DFT results

Task: estimate the r2SCAN meta-GGA result for a (001) slab of BaRu₂Sb₂ (space group I4/mmm).
Answer: surface energy per unit area 0.59 J m⁻²

Task: estimate the r2SCAN+rVV10 result for a (102̄) slab of Ba₂Sb₃ (space group P2₁/c).
Answer: surface energy per unit area 0.55 J m⁻²

Q: What does r2SCAN meta-GGA give for a (111̄) slab of Cu₂HgSiSe₃S (space group Cm)?
A: The surface energy per unit area is 0.40 J m⁻².

Q: What does DFT-LDA give for a (112̄3) slab of Ti₃ON (space group R3c)?
A: The surface energy per unit area is 2.32 J m⁻².